Calculated properties

With DFT-PBE, we obtain for a sheet of GeS (remark: doubtful) a cell parameter along the b axis of 4.515 angstrom.